Computed values

PBE gives the La-Pd-Pt compound La9Pd5Pt (P1) (remark: doubtful: it includes the strain energy of another functional's geometry) an excess enthalpy over a mechanical mixture of R-3 La3Pt2 and R-3 La3Pd2 of -1.257 meV atom⁻¹.